Computed values

According to optB88-vdW//r2SCAN+rVV10, the reaction N-H* + SiMe3(NMe2) → N-SiMe3* + HNMe2 (SiMe3(NMe2) = (dimethylamino)trimethylsilane) on (101) surface of α-cristobalite SiO2 at a coverage of 4.9 NH2 nm⁻² (1.63 nm² supercell) (remark: r2SCAN+rVV10 missed its lab check on barriers; the slab has a lower form; the surface is metastable, as it has a lower form) has a transition-state energy relative to the adsorbed state of 1.31 eV and an E_TS relative to the separated reactants of 0.49 eV.
At the rev-vdW-DF2//r2SCAN+rVV10 level, the reaction GeH4(g) + H* → GeH3* + H2(g) (exchange with a surface group; the molecule's Ge atom gives one of its own H atoms to the leaving group, and takes the surface's) at a surface Si atom on H-passivated Si(110) (1.25 nm² surface cell) (remark: not checked against measurements) shows a forward reaction barrier from the adsorbed state of 1.93 eV, an E_TS relative to separated reactants of 1.78 eV, an energy barrier of the reverse surface reaction, from adsorbed products of 2.07 eV and a max(E_j − E_i) over all states i and later states j of the reaction path, including the desorbed state of 1.93 eV.